{"compound": "ZnMoN2", "space_group": "P-6m2", "method": "HISS", "remark": "doubtful: it includes the strain energy of another functional's geometry", "energy relative to the P63/mmc ordering [meV/atom]": 451.9}
{"compound": "hexagonal LiTaO₂ (lithium tantalum oxide)", "space_group": "No. 187", "method": "AM05", "remark": "doubtful: it includes the strain energy of another functional's geometry", "energy relative to the P63/mmc ordering [meV/atom]": 624.1}
{"compound": "hexagonal MgMoN₂ (magnesium molybdenum nitride)", "space_group": "No. 187", "method": "LDA", "remark": "doubtful: it includes the strain energy of another functional's geometry", "energy relative to the P63/mmc ordering [meV/atom]": 462.7}